Simulation summary

[r2SCAN+U+rVV10] MoSCl3 [C2/c, monoclinic]: largest atomic moment = 1.39 μB, magnetisation = 0.00 T, lead of parallel spins over the best other order = -186 meV per magnetic atom